With HSE06-D3(BJ)//r2SCAN+rVV10 with a CCSD(T) cluster correction, we obtain for the reaction O-H* + BCl3 + MeNH2 → O-BCl2* + MeNH2·HCl (first ligand exchange) on α-cristobalite SiO2(101) slab with 4.9 single Si–OH groups per square nanometer of surface (1.63 nm² cell) (remark: r2SCAN+rVV10 missed its lab check on barriers; a barrierless path may exist; a higher saddle may lie on the way; the saddle covers only a later part of the step) an activation barrier from the start of the path of 0.24 eV, a relative energy of the TS (separated reactants = 0) of -2.41 eV and a maximum rise in energy from any state to a later one on the full reaction and desorption profile of 1.55 eV.
Calculations on the reaction Si-H* + AlCl3 → Si-Cl* + AlHCl2 (ligand's swap with surface hydrogen) on H-terminated Si(100)-(2×1) with one H per dimer atom (1.18 nm² cell) with r2SCAN+rVV10 (remark: not checked against measurements) yield a forward barrier from the adsorbed state of 0.87 eV, a relative energy of the TS (separated reactants = 0) of 0.11 eV, a reverse activation energy relative to the adsorbed products of 0.33 eV and a maximum rise in energy from any state to a later one on the full reaction and desorption profile of 1.36 eV.
Calculations on the etch step (*Ge)GeF3 + HCl(g) → *GeH + GeClF3(g) (HCl breaking the last Ge-Ge back bond; once the site has reacted with 2 F2) on F-terminated Ge(100)-(2×1) (one F per dimer atom) (1.28 nm² cell) with HSE06-D3(BJ)//r2SCAN+rVV10 with a ωB97M-V cluster correction (remark: r2SCAN+rVV10 missed its lab check on barriers; other bonds change too) yield a forward barrier from the adsorbed state of 1.94 eV and a relative TS energy (separated reactants = 0) of 1.61 eV.